ScNaV2O7 (C2), on the lattice of ScAgV2O7; hybrid DFT (HSE06); average nearest-neighbour interatomic distance 1.789 Å; average Na-site bond length (4 nearest neighbors) 2.364 Å
Al3In2P2Sb3 (Cm), at the lattice parameters of Al3In2As2Sb3; DFT (r2SCAN); average nearest-neighbour interatomic distance 2.529 Å; average P-site bond length (4 nearest neighbors) 2.542 Å
Ag2CoGeSe4 (Pmn21), spiral magnetic structure, 90° turn angle; DFT-PBEsol; average nearest-neighbour interatomic distance 2.393 Å
Ca2Ir4InGe3 (P-4m2), -3.6% uniaxial strain along [001], other dimensions held; DFT (r2SCAN); average nearest-neighbour interatomic distance 2.586 Å; shortest Ca–neighbor distance in the first coordination shell 3.191 Å; distance from calcium to the furthest atom in its first coordination sphere 3.360 Å
Zr2ScRh3 (Immm), at the lattice parameters of Zr2TiRh3; DFT (r2SCAN); average nearest-neighbour interatomic distance 2.682 Å; average Sc-site bond length (8 nearest neighbors) 2.686 Å
Cr3Si-type V3Ge, +5.4% shear, axes [110] and [001]; DFT (r2SCAN); average nearest-neighbour interatomic distance 2.433 Å; shortest V–neighbor distance in the first coordination shell 2.362 Å; distance from vanadium to the furthest atom in its first coordination sphere 3.031 Å
ZrMnPt2 (Pmmm), +1% biaxial strain in the (001) plane, other dimensions held; DFT-PBEsol (remark: not the ground state); average nearest-neighbour interatomic distance 2.801 Å; shortest Zr–neighbor distance in the first coordination shell 2.801 Å; distance from zirconium to the furthest atom in its first coordination sphere 2.834 Å
NaGaBi (C2/m), +1.2% shear strain between [100] and [010]; DFT (r2SCAN) (remark: doubtful: the cell may not be fully relaxed); average nearest-neighbour interatomic distance 2.822 Å; shortest Bi–neighbor distance in the first coordination shell 2.822 Å; distance from bismuth to the furthest atom in its first coordination sphere 3.282 Å